Simulation summary

We ran HSEsol on the (1 0 1) facet of tetragonal Ra2TeF2 in I4/mmm, tetragonal (film 8.5 angstroms in thickness) and found that its electron affinity is 0.88 eV.